crystal	case	functional	remark	result
a free-standing (110) film of 6 cation layers cut from tetragonal (P42/nmc) Hf0.5Zr0.5O2	indexed on a 3.6 × 3.6 × 5.2 Å cell, Hf and Zr in alternate planes, with 3 H2O taken up on each face per 26 Å² cell	LDA on r2SCAN+rVV10 geometries	not checked against measurements; some molecules are loosely bound and turn easily; sensitive to the arrangement of H	magnitude of the difference between its faces' vacuum levels 0.32 eV
substrate-free HfO2 film 6 cation layers thick, cut parallel to the (100) plane of the antipolar Pbca crystal	2 O replaced with 2 NH per face per 26 Å² surface unit cell, indices based on a 10.0 × 5.2 × 5.0 Å unit cell	LDA on r2SCAN+rVV10 geometries	not checked against measurements; sensitive to the arrangement of H	magnitude of the difference between its faces' vacuum levels 0.00 eV
self-supporting (110)-cut sheet of tetragonal anatase (I41/amd) TiO2 made up of 12 layers of cations	after adsorption of 1 H2O per 25 Å² on each of the two surfaces	r2SCAN+rVV10	not checked against measurements; sensitive to the arrangement of H	magnitude of the difference between its faces' vacuum levels 0.00 eV; change in ionisation energy from the bare film (from the bulk band edge, mean of both faces) 0.58 eV
freestanding ZrO2 membrane with (110) faces and 8 cation layers, derived from the monoclinic P21/c polymorph	after adsorption of 1 H2O per 39 Å² on each of the two surfaces	LDA on r2SCAN+rVV10 geometries	not checked against measurements; sensitive to the arrangement of H	magnitude of the difference between its faces' vacuum levels 0.00 eV